Computed values

When a (001) superlattice of anatase TiO2 and SiO2 (2 and 2 cation planes in turn, stress-free, space group P21/m, the ideal anatase cell's axes a ≤ b, single domain at 0 K and fixed strain) is calculated with LDA (remark: the same calculation in r2SCAN+rVV10 missed its lab check), the k value normal to the layers between fields of ±1 MV/cm is 10.6, the induced polarization P_ind (1 MV/cm, E ⊥ layers) is 0.85 μC/cm2 and the energy storage density at 1 MV/cm perpendicular to the layers is 0.42 J/cm³. We ran r²SCAN on tetragonal (P42/nmc) Hf0.5Zr0.5O2 with Co on 3.12% of the cation sites and compensating vacancies on 1.56% of the O sites (stress-free, one quasi-random Zr16Hf15CoO63 cell) (remark: not checked against measurements; the cell is held, and may deform if free) and found that its mean high-frequency relative permittivity is 4.89. We ran HSE on a Zn atom (bonded to 3 O at 1.91 to 2.01 Å and 1 N at 2.07 Å; bonded to the added N; 1.4 Å into the amorphous In3GaZn2O8 from the interface) at N on O's site with added H (charge 0; 2.4 Å into the amorphous In3GaZn2O8 from the interface) in a stack of a-HfO₂ on a-In₃GaZn₂O₈ (remark: one small model of the interface; a lower structure may be missing) and found that its ground-state IAO charge of Zn is 1.52 e. When gaseous SeF (name: selenium monofluoride) is calculated with ωB97M-V without VV10//ωB97X-D3(BJ) (remark: not checked against measurements), the mean electronic polarisability at zero frequency is 4.12 Å^3. We ran HSE on the H-Sn pair (Hᵢ–Sn_Si) in diamond cubic silicon (charge 0, spin 1/2, about C3v symmetry, nucleus: Si with 4 Si at 2.35 to 2.36 Å, 6.02 Å from the atom with the most spin, mean of 3 alike) (remark: this charge is never the stable one; sensitive to the k-mesh) and found that its spin density integrated over the atom's Voronoi cell is 0.012 electrons, its s-projected spin magnetization within the atom's PAW sphere is 0.001 electrons and its site-projected net spin of p character (PAW sphere) is 0.004 electrons. When C on Si's site next to interstitial H in alpha-quartz SiO2 (space group P3221) (charge 0, spin 1/2, about C1 symmetry, nucleus: O with 1 C at 1.37 Å and 1 Si at 1.65 Å, 1.37 Å from the atom with the most spin) is calculated with r2SCAN on HSE06 geometries (remark: this charge is never the stable one), the ¹⁷O nuclear quadrupole coupling e²Qq/h is -9.09 MHz and the spin density integrated over the atom's Voronoi cell is 0.084 electrons. When interstitial O at the coincidence interface of Si-terminated CoSi2(111) with two sheets of graphene (one solute atom per 1.10 nm², matched at 3:7 surface cells, rotated by 10.9°, graphene strained by 0.1% and 0.1%) is calculated with RPBE+D4 (remark: not checked against measurements; an idealized interface, with no sites tried inside the graphene), the segregation energy of the most favorable segregation site, with respect to an interstitial site in bulk CoSi₂ (negative for binding) is -1.86 eV. When an inhibitor layer of N,N-dimethylaniline (bound by PhNMe2 → C8H10N* + ½ H2) on bare (110) face of molybdenum (A = 1.54 nm² per cell) is calculated with r2SCAN+rVV10 (remark: this method missed its lab check on layers' densities and losses), the stepwise reaction energy per added molecule for a coverage increase from 0 to 0.7 molecules/nm² is -3.55 eV, the stepwise reaction energy per added molecule for a coverage increase from 0.7 to 1.3 molecules/nm² is -3.16 eV and the stepwise reaction energy per added molecule for a coverage increase from 1.3 to 2 molecules/nm² is -2.63 eV. When the reaction [C3H7O]* + Mo(CO)6 → [C3H7O]Mo(CO)5* + CO at a full inhibitor layer of isopropanol (bound by iPrOH → C3H7O* + ½ H2; 4.0 per nm²), less one molecule per cell, on bare (110) face of tungsten (in-plane cell area 1.48 nm², pressure of the gas 10 Pa) is calculated with transition-state theory on rev-vdW-DF2//r2SCAN+rVV10 (remark: not checked against measurements; from a constrained structure, not a true saddle; other bonds change too; the top may be a constrained point on the way into the layer; with estimated vibrations), the log10 of the net turnover frequency in s⁻¹ at 150 °C, neglecting competing reactions is -8.4, the log10 of the net turnover frequency in s⁻¹ at 250 °C, neglecting competing reactions is -7.2 and the log10 of the net turnover frequency in s⁻¹ at 350 °C, neglecting competing reactions is -6.4. We ran ωB97X-D3(BJ) on gaseous Zr(SiH3)(OMe)3 (name: trimethoxo(silyl)zirconium) and found that its charge on the Zr atom from Hirshfeld population analysis (HPA) is 0.75 e, its Hirshfeld charge on SiH3 is -0.21 e and its net charge of each methoxo ligand from Hirshfeld analysis is -0.18 e. We ran HSE06 ΔSCF on r2SCAN+rVV10 geometries on a Cl atom (bonded to Al of the surface; Cl-surface Al 2.12 Å) of the adsorbed product of the step HfCl3* → HfCl2* + Cl* (earlier: HfCl4 dissociates at its bond to Cl) on clean α-Al₂O₃(0001) slab (θ = 0.73 nm⁻²) (remark: not checked against measurements; the product may have lower forms) and found that its chemical shift ΔEb of the chlorine 2p3/2 binding energy relative to chlorine bonded to hafnium in HfCl₄ vapour is -3.38 eV. We ran r2SCAN+rVV10 on 3L MoS₂ (AbA/CaC/AcA) (atomic planes listed from the bottom, A/B/C for anions and a/b/c for cations) and found that its unit-cell parameter frozen at the single-layer value is 3.171 Å. When P42/nmc tetragonal HfO₂, Ca on 9.38% of cation sites, compensating O vacancies on 4.69% of O sites (0 GPa, Hf₂₉Ca₃O₆₁ quasirandom supercell, single configuration) is calculated with r2SCAN+rVV10 (remark: the tetragonal cell is distorted, and is tetragonal only on average; nearer to cubic than to tetragonal), the density (ρ) is 9.808 g/cm^3. We ran r²SCAN on an O atom (bonded to 1 In and 3 Zn; 3.93 Å from the defect) at an O vacancy (charge 0; the missing O was bonded to 2 In and 2 Zn; nearest metals In at 1.4 Å, Zn at 2.2 Å, Zn at 2.6 Å, Zn at 2.6 Å and In at 2.7 Å) in amorphous indium gallium zinc oxide with an atomic ratio of In:Ga:Zn = 5:1:6 (remark: not checked against measurements; a learned potential made the glass; with the core hole its sign may differ) and found that its initial-state chemical shift of the O 1s binding energy from its mean in the defect-free film is 0.26 eV and its initial-state O 1s core-level shift (CLS) from the same atom's binding energy in the pristine structure is 0.10 eV. When the reaction Si-Si + H2O → Si-OH + H-Si of one molecule with one Si-Si bond in hydrogenated amorphous silicon, with 10% H (modelled as H12Si108) (at one 2.37 Å bond picked as typical, with the attacked Si bonded to 4 Si, and the leaving Si to 4 Si at angles of 90°, 96° and 116° to the bond) is calculated with rev-vdW-DF2 on r2SCAN+rVV10 geometries (remark: barely checked against measurements; a learned potential made the glass; probably about 0.2 eV too low, to judge by coupled cluster on molecules; the highest of 2 saddles; a higher saddle may lie on the way), the transition-state energy above the molecule's lowest state beside the bond is 1.18 eV. We ran GGA-PBEsol on perovskite BaTiO3 with 2 Y for Ba and 1 Ba vacancy in 8 formula units (lowest arrangement found, stress-free, space group P4mm, pseudocubic axes a ≤ b ≤ c, single domain at 0 K and fixed strain) (remark: the same calculation in r2SCAN+rVV10 missed its lab check; functionals give different forms of the perovskite cell; the cell is polar, so this may be a frozen ferroelectric's response) and found that its large-signal εr (E ∥ b, ±1 MV/cm) is 51.9, its induced polarization ΔP along b at E = 1 MV/cm is 4.51 μC/cm2 and its stored energy density at 1 MV/cm along the b axis is 2.24 J/cm³. When an O atom (bonded to 2 Ga and 1 Zn; to 2 Ga and 2 Zn without the defect; 3.34 Å from the defect) at interstitial H (charge -1; as a hydroxyl; nearest metals Ga at 2.3 Å, Ga at 2.4 Å, Ga at 2.4 Å, Ga at 2.9 Å and Ga at 3.0 Å) in amorphous gallium-zinc oxide (5:1 Ga:Zn) is calculated with HSE06 on r2SCAN geometries (remark: such values missed their lab check; a learned potential made the glass; metals trap two of the electrons, and in HSE06 such forms are almost never as stable as charge +1), the ¹⁷O quadrupolar coupling constant C_Q is -5.53 MHz. We ran RPBE//r2SCAN+rVV10 on the reaction Si(OH)(OtBu)3 → Si(OtBu)3* + OH* (Si(OH)(OtBu)3 = tris(tert-butoxy)(hydroxy)silane) on bare Ru(0001) (1.01 nm² cell) (remark: not checked against measurements) and found that its energy of the adsorbed products relative to the separated reactants, with surface annealing is 1.68 eV. We ran HISS on V_O containing one H in amorphous In_1Ga_4Zn_1O_x (site-averaged) (remark: a learned potential made the glass; not checked against measurements; leaves out levels buried in the valence band, so may be too shallow; some of its traps are shallow in r2SCAN, and may ionise in a larger cell) and found that its occupied defect-state KS energy minus CBM energy, charge -1 is -1.79 eV. When gaseous Co(C2H4)⁻ (triplet, anion of: (ethylene)cobalt) is calculated with B2GP-PLYP-D3(BJ)//ωB97X-D3(BJ) (remark: the singlet is spin-contaminated, so the true gap may differ much; a ground state's spin is unsure), the singlet energy relative to the triplet (without ZPE) is -0.16 eV. When the reaction Al(CH3)3Cl* → Al(CH3)3* + Cl* on Al/Co-terminated CoAl(110) is calculated with r2SCAN+rVV10//rev-vdW-DF2 (remark: this method puts whole depositions too far uphill; the slab's lower magnetic state isn't used), the reaction energy with each species adsorbed separately is -0.95 eV. When the band of the torsion of SH2 bonded to Zn (2 modes per cell) on zinc-blende ZnS(110), with one H2S for each top Zn, a third of them split into SH and H (1.2 nm² cell) is calculated with GGA-PBEsol (remark: not checked against measurements), the infrared intensity per cell for polarization perpendicular to the surface is 3.8 km/mol. When the gas-phase DEA reaction MoO₂FCl + e⁻ → MoOFCl⁻ + O is calculated with r2SCAN-D4//ωB97X-D3(BJ) (remark: not checked against measurements), the Eth (thermochemical, 0 K) is 4.80 eV. We ran ωB97X-D3(BJ) on the transition state of the gas-phase silylation SiH2I2 + SiH4 → SiH3SiHI2 + H2 (singlet path) and found that its forming H–H bond length is 1.21 Å and its H-H Mayer bond order (forming bond) is 0.23. We ran r2SCAN+rVV10 on a surface Al atom (bonded to 6 Ru and 3 Al, and to Si of the adsorbate; 0.1 Å below the adsorbate-free surface's top heavy atom; one of 2 alike) beside intact adsorbed SiH3 on bare, unpassivated (110) RuAl (θ = 1.00 nm⁻²) (remark: partly dissociated, with a bond stretched by over 18%; at best metastable, as a reacted form is lower) and found that its smallest bond length d(Al–Ru) is 2.45 Å, its maximum bond distance r_max(Al–Ru) is 2.59 Å, its minimum Al–Al bond length is 2.84 Å, its largest bonded Al–Al distance is 2.91 Å and its interatomic distance of the Al-Si bond (substrate to adsorbate) is 2.60 Å. When an O atom (bonded to 2 In, 1 Ga and 1 Zn; 3.19 Å from the defect) at an O vacancy holding one H (charge -1; as H on metal; the missing O was bonded to 3 In and 1 Zn; nearest metals Zn at 1.5 Å, Zn at 1.7 Å, Zn at 1.8 Å, Zn at 2.4 Å and Zn at 3.2 Å) in amorphous InGaZnO₄ is calculated with HSE06 on r2SCAN geometries (remark: such values missed their lab check; a learned potential made the glass; metals trap two of the electrons, and in HSE06 such forms are almost never as stable as charge +1; includes a lasting rearrangement of the glass), the ¹⁷O quadrupolar coupling constant C_Q is -3.09 MHz. When an O atom (bonded to 2 In and 2 Zn at 2.09 to 2.13 Å) in amorphous indium-zinc oxide (1:1 In:Zn) (pristine, quenched model 3) is calculated with LAK on r2SCAN geometries (remark: such values missed their lab check; a learned potential made the glass), the ¹⁷O quadrupolar coupling constant C_Q is 2.99 MHz. We ran r²SCAN on an In atom (bonded to 4 O; to 5 O without the defect; 2.55 Å from the defect) at an O vacancy holding one H (charge +1; as H on metal; the missing O was bonded to 2 In and 2 Zn; nearest metals In at 2.1 Å, Zn at 2.2 Å, Zn at 2.6 Å, In at 2.6 Å and Zn at 3.3 Å) in amorphous indium-zinc oxide (2:1 In:Zn) (remark: not checked against measurements; a learned potential made the glass; without the cell's charged background, about 0.2 eV higher per unit of positive charge; with the core hole its sign may differ) and found that its initial-state chemical shift of the In 1s binding energy from its mean in the defect-free film is 0.26 eV and its initial-state In 1s core-level shift (CLS) from the same atom's binding energy in the pristine structure is 0.40 eV. We ran r²SCAN on a Zn atom (bonded to 4 O; 3.38 Å from the defect) at an O vacancy holding one H (charge -1; as H on metal; the missing O was bonded to 1 Ga and 2 Zn; nearest metals Zn at 1.6 Å, Zn at 1.7 Å, Zn at 2.1 Å, Zn at 2.2 Å and Zn at 3.3 Å) in amorphous indium gallium zinc oxide with an atomic ratio of In:Ga:Zn = 1:1:4 (remark: not checked against measurements; a learned potential made the glass; it may ionize in a larger cell; metals trap two of the electrons, and in HSE06 such forms are almost never as stable as charge +1; includes a lasting rearrangement of the glass; without the cell's charged background, about 0.2 eV higher per unit of positive charge; with the core hole its sign may differ) and found that its initial-state chemical shift of the Zn 1s binding energy from its mean in the defect-free film is 0.36 eV and its initial-state Zn 1s core-level shift (CLS) from the same atom's binding energy in the pristine structure is -0.16 eV. We ran r2SCAN on HSE06 geometries on substitutional Co on the Zn site (Co_Zn) in B4 zinc oxide (charge +1, spin 2, about Cs symmetry, nucleus: Zn with 4 O at 1.96 to 2.03 Å, 3.23 Å from the atom with the most spin, mean of 2 alike) and found that its ⁶⁷Zn electric quadrupole coupling e²qQ/h is 9.71 MHz and its spin density integrated over the atom's Voronoi cell is 0.006 electrons. When substitutional B on the N site (B_N) in 2H-aluminum nitride (defect charge of -2) is calculated with r²SCAN, the B self-force constant along the softest principal axis is 20.3 eV/Å², the B self-force constant in the principal direction of intermediate stiffness is 28.1 eV/Å² and the maximum principal value of the onsite force-constant tensor Φii of the boron atom is 28.1 eV/Å². We ran a collision-limit estimate on CCSD(T)//PBE0-D3(BJ) on the gas-phase reaction Mo(EtCp)(CO)2(NO) → Mo(CO)2(NO) + EtCp (remark: not checked against measurements; a large T1 diagnostic; the program warned about an electronic state) and found that its log10(k∞,max/s⁻¹) at 200 °C is -38.3, its log10(k∞,max/s⁻¹) at 300 °C is -27.9 and its log10(k∞,max/s⁻¹) at 400 °C is -20.5.